Calculated properties

At the r2SCAN meta-GGA level, interstitial C in rutile GeO2 (P42/mnm) (in the lowest form on its migration path) (remark: not checked against measurements) shows a charge-state +4 relaxation volume, Fermi level pinned to the valence band edge of 16.2 Å³ and a relaxation volume in charge state +4 with the Fermi level at the conduction band minimum of 49.2 Å³.

According to PBEsol ΔSCF on r2SCAN+rVV10 geometries, a C atom (bonded to O, and to 2 Si and Ti of the surface) of intact adsorbed CO on pristine C54 TiSi2(001) (surface coverage 0.64 nm⁻²) (remark: not checked against measurements; the thin slab distorts; the surface is metastable, as it has a lower form) has a chemical shift of the carbon 1s binding energy relative to carbon bonded to oxygen in CO vapour, corrected by adding the work function of the adsorbate-free surface of -8.33 eV.

At the PBEsol on rescaled r2SCAN geometries level, (111) cleavage through a layer of substitutional Si on Rh sites in Rh (rhodium metal) (Fm-3m, cubic) (1 Si per 4 primitive in-plane unit cells (planar density 4.0 × 10¹⁴ cm⁻²), electrically neutral cell, fracture plane between layers initially 2.19 Å apart) (remark: the same calculation in r2SCAN missed its lab check) shows a change in relaxed ideal work of fracture per Si atom (energy at the new surface minus that in the bulk, negative if embrittling) of -0.47 eV and a relative change in relaxed W_sep vs. the pure crystal of -6.2 %.

At the r2SCAN on PBEsol geometries level, randomly distributed N_C substitutional defects in TiC (titanium monocarbide) (Fm-3m, cubic) (c = 12.0/100 per lattice site, or 24% relative to C sites only) shows an approximate percentage of the projected density of states at E_F on Ti atoms of 80 %, an approximate percentage of the projected density of states at E_F on C atoms of 15 % and an approximate percentage of the projected density of states at E_F on N atoms of 5 %.